Task: estimate the MS2 result for cubic Hf₄Ni₇Ge₆ (space group #229).
Answer: density of states within about 0.4 eV of the Fermi level 0.750 states/eV per atom

Q: What does HSE06 hybrid DFT give for the (11-20) surface of MgZnSe2 (space group R3m) (8.2 Å film)?
A: The calculated smallest direct gap is 3.325 eV.

Task: estimate the DFT (PBEsol) result for LiScTe4 (space group P21/c).
Answer: formation energy -0.72 eV/atom

Q: What does LDA+U give for a 2D sheet of brucite-type H₂MnO₂ (1-layer slab) (remark: not the ground state)?
A: The ionization energy is 2.62 eV.